Calculated properties

Q: What does r²SCAN give for LiO$_{2}$Tb (No. 62)?
A: The mean on-site force constant Φ$_{ii}$ of Li is 80 N/m, the mean on-site force constant Φ$_{ii}$ of Tb is 252 N/m and the mean on-site force constant Φ$_{ii}$ of O is 158 N/m.

Q: What does r2SCAN and r2SCAN+rVV10 give for Al$_{2}$MgSe$_{4}$ (No. 82)?
A: The optical permittivity ε$_{opt}$ is 4.99, the vibrational part of the static dielectric constant is 2.43, the index of refraction is 2.23, the double refraction is 0.033, the sub-bandgap reflectance is 0.145 and the electronic polarizability α$_{e}$ is 24.0 Å³ per formula unit.

Q: What does r²SCAN give for PbB5O7F3 (Cmc21)?
A: The B–O nearest-neighbor distance is 1.36 angstrom, the B–F nearest-neighbor distance is 1.41 angstrom and the Pb–F nearest-neighbor distance is 2.45 angstrom.

Task: estimate the r2SCAN+rVV10 result for Ba$_{2}$CaIn$_{2}$P$_{4}$ (No. 12) (at 600 K).
Answer: phonon thermal conductivity (κ$_{ph}$) 1.2 W/mK, lattice thermal conductivity without isotope scattering 1.2 W/mK, lattice thermal conductivity of a polycrystal with 100 nm grains 0.96 W/mK, lattice thermal diffusivity 0.77 mm²/s, constant-volume heat capacity 1.52 MJ/(m³ K) and anharmonic linewidth/frequency (heat-capacity-weighted, %) 5.1